Calculated properties

Within B2GP-PLYP-D3(BJ)//ωB97X-D3(BJ), gaseous Hf(EtCp)⁻ (triplet, anion of: (ethylcyclopentadienyl)hafnium) (remark: a ground state's spin is unsure; spin-contaminated) is found to have a ΔE_elec(singlet − triplet) of 0.03 eV.